Calculated properties

Within r²SCAN+rVV10, amorphous Al78Hf14La8 oxide (remark: a learned potential made the glass) is found to have a material density of 4.530 g/cm3, an E of 135 GPa, an average cation CN of 4.90, an average bond distance of 1.934 angstrom and a ΔE_form of -3.35 eV atom⁻¹.
amorphous Co49Fe30B21 alloy was studied in r2SCAN (remark: a learned potential made the glass), where its material density equals 7.911 g/cm3, its mean coordination equals 12.1, its average bond distance equals 2.428 angstrom and its ΔE_form equals 0.0140 eV atom⁻¹.
a-B2O3-SiO2-P2O5 (molar ratio 37.6:58.2:4.3) was studied in r²SCAN+rVV10 (remark: a learned potential made the glass), where its material density equals 2.055 g/cm3, its E equals 38.4 GPa, its average cation CN equals 3.48, its average bond distance equals 1.497 angstrom and its ΔE_form equals -2.71 eV atom⁻¹.
a-Al2O3-La2O3-HfO2 (molar ratio 32:24.2:43.8) was studied in r²SCAN+rVV10 (remark: a learned potential made the glass), where its material density equals 6.176 g/cm3, its E equals 117 GPa, its average cation CN equals 5.76, its average bond distance equals 2.156 angstrom and its ΔE_form equals -3.56 eV atom⁻¹.
Within r²SCAN+rVV10, a-In2O3-SnO2-WO3 (molar ratio 32.5:53:14.6) (remark: a learned potential made the glass) is found to have a material density of 6.788 g/cm3, an E of 97.7 GPa, an average cation CN of 5.73, an average bond distance of 2.088 angstrom and a ΔE_form of -1.83 eV atom⁻¹.
amorphous Hf37Zr36Ta27 oxide was studied in r²SCAN+rVV10 (remark: a learned potential made the glass), where its material density equals 7.639 g/cm3, its E equals 126 GPa, its average cation CN equals 6.33, its average bond distance equals 2.083 angstrom and its ΔE_form equals -3.49 eV atom⁻¹.
amorphous Ta56Al34Hf10 oxide was studied in r²SCAN+rVV10 (remark: a learned potential made the glass), where its material density equals 6.645 g/cm3, its E equals 109 GPa, its average cation CN equals 5.25, its average bond distance equals 1.925 angstrom and its ΔE_form equals -3.14 eV atom⁻¹.
Within r²SCAN+rVV10, a-Zr0.86Hf0.14O1.41N0.4 (remark: a learned potential made the glass) is found to have a material density of 6.342 g/cm3, an E of 149 GPa, an average cation CN of 6.38, an average bond distance of 2.150 angstrom and a ΔE_form of -3.20 eV atom⁻¹.
a-Sb38Se37Ge25 was studied in r²SCAN+rVV10 (remark: a learned potential made the glass), where its material density equals 5.334 g/cm3, its E equals 29.0 GPa, its mean coordination equals 2.97, its average bond distance equals 2.635 angstrom and its ΔE_form equals -0.0425 eV atom⁻¹.
amorphous Hf85Nb8Ta7 oxide was studied in r²SCAN+rVV10 (remark: a learned potential made the glass), where its material density equals 8.992 g/cm3, its E equals 146 GPa, its average cation CN equals 6.43, its average bond distance equals 2.089 angstrom and its ΔE_form equals -3.60 eV atom⁻¹.
Within r²SCAN+rVV10, a-Al2O3-HfO2-Y2O3 (molar ratio 30.9:52.9:16.2) (remark: a learned potential made the glass) is found to have a material density of 6.226 g/cm3, an E of 137 GPa, an average cation CN of 5.59, an average bond distance of 2.054 angstrom and a ΔE_form of -3.57 eV atom⁻¹.
Within r2SCAN, amorphous Fe56B34C10 (remark: a learned potential made the glass) is found to have a material density of 6.764 g/cm3, a mean coordination of 10.9, an average bond distance of 2.300 angstrom and a ΔE_form of 0.107 eV atom⁻¹.